TM run on GaAl2Te3 in C2/m, Cd substituting for Al (Cd_Al) (next to 1 Al and 3 Te), 1 in 12 (remark: doubtful: it includes the strain energy of another functional's geometry) finished: energy of substitution = 0.74 eV
r2SCAN run on Zn3SiGe2P6 in C2 finished: transverse wave speed cT in a polycrystalline solid = 3.781 km/s, ΘD (elastic) = 463.4 K
HSE06 run on Cr2PdTe6 in P-31m finished: magnetization M = 0.60 μB per atom
SevenNet-l3i5 (machine-learned potential) run on Hf2ZrPd4Si4 in Immm finished: arithmetic mean of the Voigt and Reuss shear moduli = 57.61 GPa, modulus of elasticity (Hill average) = 155.8 GPa, Poisson's ratio (Voigt–Reuss–Hill average) = 0.352, longitudinal sound velocity vl (polycrystalline) = 5.258 km/s, transverse wave speed cT in a polycrystalline solid = 2.511 km/s, ΘD (elastic) = 331.6 K
PBEsol run on Ru5Co7 in P3m1, Mn substituting for Co (Mn_Co) (site 1 of 7), 4.76% Mn (remark: doubtful) finished: average DOS within approximately ±0.4 eV of the Fermi level = 1.111 states/eV per atom, spin polarisation of the electronic states near the Fermi level = -15.03 %, total magnetic moment per cell = 23.57 μ_B, maximum spin magnetic moment on a single atom = 1.869 μ_B
MS-B86bl run on MnN in I4/mmm, Au substituting for Mn, 1 in 16 finished: average DOS within approximately ±0.4 eV of the Fermi level = 0.371 states/eV per atom, spin polarisation of the electronic states near the Fermi level = 13.81 %, total magnetic moment per cell = 3.988 μ_B, maximum spin magnetic moment on a single atom = 3.419 μ_B
mBEEF run on VB3(0 0 1) in C2/m, 5.5 Å film finished: average DOS within approximately ±0.2 eV of the Fermi level = 0.176 states/eV per atom
GAM run on Pt8Ni(1 0 0) in I4/mmm, 4.1 Å film (remark: doubtful) finished: vacuum work function = 5.08 eV